Computed values

According to r2SCAN+rVV10//rev-vdW-DF2, decomposition of adsorbed Al(CH$_{3}$)$_{2}$ to adsorbed Al(CH$_{3}$) and adsorbed CH$_{3}$ on the Mo(110) surface (remark: the same calculation in rev-vdW-DF2 missed its lab check; no saddle, as the path falls straight to the products; the top lies below the separated reactants or products) has a top of the proposed energy profile, referenced to the adsorbed reactant of -0.10 eV.

According to rev-vdW-DF2, SiHF$_{3}$* → SiF$_{3}$* + H* on Ru(0001) (remark: this method missed its lab check; it probably has a faster way to split; no saddle was found on the path) has a top of the proposed energy profile, referenced to the adsorbed reactant of 0.09 eV and an E$_{max}$ of the proposed path vs. gas-phase reactant of -0.13 eV.